First-principles data

1. Mg₆ZnO₇ (space group R3̄m, No. 166), biaxial ε∥ = -1.5%, (101̄0) plane: PET-MAD-S 1.6 (machine-learned potential) energy relative to the unstrained cell 5.156 meV/atom, mean in-plane stress, positive in tension -6.064 GPa
2. ordered Hf₀.₅Zr₀.₅O₂ (space group I4̄m2, No. 119), [110]–[001] shear strain: +4.5%: vdW-DF-cx energy relative to the unstrained cell 1.909 meV/atom, shear stress 0.982 GPa